First-principles data

At the HSE level, the (110) surface of WMoAl2 in P4mm (6.8 Å film) (remark: doubtful: it includes the strain energy of another functional's geometry) shows an E_surf of 2.1 J/m^2.
According to r2SCAN+rVV10, the (100) surface of FePtCu2 in I-4m2 (3.7 Å film) has a net magnetization of 1.0 μB per atom.
At the DFT-LDA level, a neutral Cu interstitial (Cu_i) in monoclinic YK2SbS4 in P2/m (32-site supercell, all Δμ = 0 relative to the elemental phases) (remark: doubtful: it includes the strain energy of another functional's geometry) shows a formation energy E_f of 1.4 eV.
According to DFT-LDA, trigonal Sn8Co in P31m has an electronic density of states near the Fermi level (within about 0.4 eV) of 0.582 states/eV per atom.
At the GGA-PBEsol level, Fe incorporated on the Ni sublattice (Fe_Ni) in orthorhombic Al6Cu3Ni2Co in Cmmm (1/4 substitution) shows a cell length a of 5.898 Å, a cell length b of 17.27 Å, a lattice constant c of 2.867 Å, a mean distance between the dopant and its 8 nearest neighbours of 2.476 Å and an atomic volume change ΔΩ/Ω_0 of -0.134 %.
In the lab, V3B4 (Immm) shows a formation enthalpy of -486.6 kJ/mol (298 K). According to DFT-LDA, orthorhombic V3B4 in Immm (remark: doubtful: it includes the strain energy of another functional's geometry) has a formation energy of -0.9 eV atom⁻¹.
According to HLE17, Bi incorporated on the Si sublattice (Bi_Si) (next to 1 Mo, 5 Si, 2 V and 2 W) in monoclinic MoWV2Si8 in P2/m (1/16 substitution) has an electronic density of states near the Fermi level (within about 0.4 eV) of 0.338 states/eV per atom.
According to r²SCAN, a neutral Sc-on-Hf antisite defect (Sc_Hf) in triclinic Hf2Sc2N3 in P-1 (cell size N_atoms = 28) has an electronic density of states near the Fermi level (within about 0.4 eV) of 0.310 states/eV per atom.
At the r²SCAN level, the (11-20) rhombohedral CrLaAs2 surface in R-3m (4.0 Å thick) shows a net magnetization of 0.8 μB per atom.
According to HSE06+D3, an isolated sheet of monoclinic CdV2Br6 in C2/m (number of layers: 1) (remark: not the ground state) has a largest atomic spin magnetic moment of 2.690 Bohr magnetons.
According to r²SCAN, the (001) orthorhombic MnCr5Ta6 surface in Immm (13.0 Å thick) has an electronic density of states near the Fermi level (within about 0.2 eV) of 1.018 states/eV per atom.
At the HSE level, K3Cd3OCl8 in P1 (far pair) (remark: doubtful: it includes the strain energy of another functional's geometry) shows an E(pair) − E(isolated defects) of 0.221 eV.
According to GGA-PBEsol, tetragonal Cu4Ba2GeSb3 in P-4m2 has an electronic density of states near the Fermi level (within about 0.4 eV) of 0.341 states/eV per atom.
At the r²SCAN level, Be incorporated on the Pt sublattice (Be_Pt) (site 3 of 3) in tetragonal AlPt3 in P4/mbm (1/24 substitution) shows an electronic density of states near the Fermi level (within about 0.4 eV) of 0.469 states/eV per atom.
According to DFT-LDA, Nb substituting for Hf in CaHfIr in P4/nmm (1 in 8) has an electronic density of states near the Fermi level (within about 0.4 eV) of 0.876 states/eV per atom.
According to HSE, monoclinic ZnCd7S2Se6 in Pm has a calculated largest gap near E_F of 1.617 eV and a calculated occupied-unoccupied gap of 1.617 eV.
According to r²SCAN, a neutral Y vacancy defect (Vac_Y) in cubic AuYBa2O6 in Fm-3m (40-site supercell, all Δμ = 0 relative to the elemental phases) has a formation energy E_f of 13.3 eV.
At the GGA-PBEsol level, a neutral Co vacancy in Ta2RuCo3 in P63/mmc (36-atom cell) shows an average outward displacement of the defect's nearest neighbors of -0.093 Å and a largest displacement of a host atom of 0.145 Å.
According to HSE, the (100) tetragonal Cs2SbOF5 surface in I4mm (9.5 Å thick) has a calculated direct band gap of 5.035 eV.
According to HSE, the (10-10) hexagonal AuHf6As2 surface in P-62m (12.8 Å thick) (remark: doubtful: it includes the strain energy of another functional's geometry) has an E_surf of 1.7 J/m^2.
According to BEEF-vdW, a neutral V interstitial in V2NbMoTe8 in Pmm2 (24-atom cell) (remark: doubtful) has an electronic density of states near the Fermi level (within about 0.4 eV) of 0.603 states/eV per atom, a spin polarization near the Fermi level of -24.33 %, a net spin magnetization integrated over the cell of 2.846 Bohr magnetons and a largest atomic spin magnetic moment of 1.257 Bohr magnetons.
According to HISS, 2H-niobium ditelluride in P63/mmc has an electronic density of states near the Fermi level (within about 0.2 eV) of 0.764 states/eV per atom.
According to rev-vdW-DF2, monoclinic SbAs5S3Se6 in Cm has a threshold energy for strong absorption (10 per micrometer) of 1.089 eV, a reflectance (589 nm) of 60.92 %, a n at 589 nm of 5.908, an Im(ñ) at 589 nm of 3.571, a n at 193 nm of 0.833 and an Im(ñ) at 193 nm of 1.432.
At the r2SCAN+SOC level, the (100) monoclinic Ga2Ag3Sr surface in C2/m (14.8 Å thick) shows an electronic density of states near the Fermi level (within about 0.2 eV) of 0.387 states/eV per atom.